First-principles data

Crystal	Symmetry	System	Method	Distance between the Si-Si neighbours that the load stretches most (at 0% shear strain) [Å]	Distance between the Si-Si neighbours that the load stretches most (at 1.4% shear strain) [Å]	Distance between the Si-Si neighbours that the load stretches most (at 3.5% shear strain) [Å]	Distance between the Si-Si neighbours that the load stretches most (at 7% shear strain) [Å]	Distance between the Si-Si neighbours that the load stretches most (at 10.5% shear strain) [Å]	Distance between the Si-Si neighbours that the load stretches most (at 14% shear strain) [Å]
elemental silicon	Fd$\bar{3}$m	ordered alloy with Ti substituting for 1 of 16 Si atoms, neutral Si15Ti cell of symmetry F-43m, in shear on (111) along [11-2], other stresses relaxed	r²SCAN	2.352	2.355	2.361	2.372	2.384	2.397